Simulation summary

Q: What does r2SCAN+rVV10 give for CuP4S3Br (Cmce)?
A: The average QTAIM charge of Cu is 0.47 e, the average QTAIM charge of P is 0.48 e, the average QTAIM charge of S is -0.62 e and the average QTAIM charge of Br is -0.54 e.

Q: What does r2SCAN+rVV10 give for RhGeTe4 (C2/m)?
A: The shear modulus μ is 23.1 GPa, the Young modulus is 61.0 GPa, the Poisson coefficient is 0.32, the D_calc is 7.43 g/cm³, the bulk modulus B is 51.8 GPa and the AU is 2.5.

Q: What does r2SCAN+rVV10 give for BiPr2 (I4/mmm)?
A: The ρλ figure of merit along the worst transport axis is 44.8 ×10⁻¹⁶ Ω m² and the spin polarization of the current is 34 %.

Task: estimate the r2SCAN+rVV10 result for C12H18BBrN3P (P-1).
Answer: electron DOS effective mass 13 m₀, effective conduction band density of states (300 K) 1.1e+21 cm⁻³, energy of the next conduction band above the lowest one 0.06 eV, effective hole mass 46 m₀, hole DOS mass mdh 13 m₀ and hole effective density of states (Nv) at 300 K 1.1e+21 cm⁻³

Task: estimate the r2SCAN+U result for MgFe4P4O16 (P1).
Answer: formation energy from the elements -2.25 eV per atom

Q: What does r2SCAN give for V2Ni6Pt (C2/m)?
A: The ρλ figure of merit along the worst transport axis is 20.0 ×10⁻¹⁶ Ω m².

Task: estimate the r2SCAN result for Ni5Ti3P4 (Pm).
Answer: density of electronic states at εF 0.46 per eV per atom

Q: What does r2SCAN give for Sc5YS6 (C2/m)?
A: The bare intraband plasma frequency ħω_p is 5.95 eV, the smallest eigenvalue of the unscreened plasma frequency tensor is 5.65 eV, the lowest volume plasmon energy Ep is 2.82 eV, the width of the transparent window on the high-energy side of the plasmon is 0.00 eV, the Q_LSP (−ε′/ε″) at 633 nm is 2.8 and the solar absorptance αs (opaque) is 26 %.

Task: estimate the r2SCAN result for HfAuN (R-3m).
Answer: mean Au Bader volume 24.6 Å3, mean Hf Bader volume 11.4 Å3 and mean N Bader volume 13.0 Å3

Q: What does r2SCAN give for BiGa2In6 (C2/m)?
A: The single-crystal elastic constant C11 is 51.4 GPa, the single-crystal elastic constant C12 is 31.4 GPa, the single-crystal elastic constant C13 is 47.2 GPa, the single-crystal elastic constant C22 is 46.0 GPa, the single-crystal elastic constant C23 is 34.3 GPa and the single-crystal elastic constant C33 is 50.4 GPa.

Task: estimate the r2SCAN result for ZrTm3Li3S8 (R-3m).
Answer: electron DOS effective mass 0.72 m₀, effective conduction band density of states (300 K) 1.5e+19 cm⁻³, energy of the next conduction band above the lowest one 0.06 eV, effective hole mass 1.0 m₀, hole DOS mass mdh 3.2 m₀ and hole effective density of states (Nv) at 300 K 1.4e+20 cm⁻³

Task: estimate the r2SCAN result for AgZnGa2 (Pmna).
Answer: bare intraband plasma frequency ħω_p 7.93 eV, smallest eigenvalue of the unscreened plasma frequency tensor 7.42 eV, lowest volume plasmon energy Ep 12.14 eV, Q_LSP (−ε′/ε″) at 633 nm 1.1, solar absorptance αs (opaque) 20 % and fraction of daylight transmitted by a 10-nm-thick film 12 %

Task: estimate the r2SCAN result for RuMoV4 (P4/mmm).
Answer: L* value 82, color coordinate a* 0.00, b* value 0.00 and C*ab 0.00

Q: What does r2SCAN+U give for GaCoNiO4 (P4122)?
A: The energy above the ground-state hull is 0.0 meV per atom and the D_calc is 6.17 g/cm³.

Task: estimate the r2SCAN+rVV10 result for YbGdSe3 (Cmcm).
Answer: mean Gd Bader volume 17.5 Å3, mean Yb Bader volume 15.0 Å3 and mean Se Bader volume 31.5 Å3

Task: estimate the r2SCAN+U result for NpGaCs2Br6 (C2/m).
Answer: per-atom electron population of the occupied Cs(5p) states 6.0, cesium 5p band centre (filled states only, valence band top at zero) -8.28 eV, per-atom electron population of the occupied Ga(4s) states 1.9, gallium 4s band centre (filled states only, valence band top at zero) -3.50 eV, per-atom electron population of the occupied Ga(4p) states 0.9 and per-atom electron population of the occupied Np(6d) states 1.8

Task: estimate the r2SCAN+rVV10 result for PdPbAg2Br8 (P2/m).
Answer: Drude plasma frequency 1.15 eV, r.m.s. Fermi speed 2.02 ×10⁵ m/s, λ × ρ0 90.0 ×10⁻¹⁶ Ω m², smallest intraband plasma frequency 0.54 eV, plasma frequency along the direction where it is highest 1.81 eV and figure of merit ρλ along the optimal transport axis 41.2 ×10⁻¹⁶ Ω m²

Task: estimate the r2SCAN result for Zn3AgPd2 (P4/mmm).
Answer: Drude plasma frequency 7.37 eV, r.m.s. Fermi speed 10.5 ×10⁵ m/s, λ × ρ0 10.1 ×10⁻¹⁶ Ω m², smallest intraband plasma frequency 6.90 eV, plasma frequency along the direction where it is highest 8.23 eV and figure of merit ρλ along the optimal transport axis 9.04 ×10⁻¹⁶ Ω m²

Task: estimate the r2SCAN result for Pt8IrV2 (C2/m).
Answer: N(EF) including spin-orbit coupling 0.91 per eV per atom and E_coh with spin-orbit coupling 5.49 eV per atom

Q: What does r2SCAN give for Zr3Cu2Al7 (R-3m)?
A: The bulk modulus B is 125 GPa.

Q: What does r2SCAN give for Ti2SrSb2O (P4/mmm)?
A: The logarithmic volume derivative of the magnetic moment is 1.49 and the bulk modulus B is 68.1 GPa.

Q: What does r2SCAN give for Ca3Si4 (P63/m)?
A: The hole effective mass in the ab plane is 1.3 m₀ and the hole effective mass along the c axis is 0.96 m₀.

Q: What does r2SCAN give for MoVLiO6 (Cm)?
A: The electron effective mass me* along the b direction is 2.4 m₀ and the me* (10° from [100]) is 8.7 m₀.

Q: What does r2SCAN give for AgMnLa2C (P4/mmm)?
A: The spectral position of the reflectivity minimum is 660 nm and the reflectance at the dip minimum is 42 %.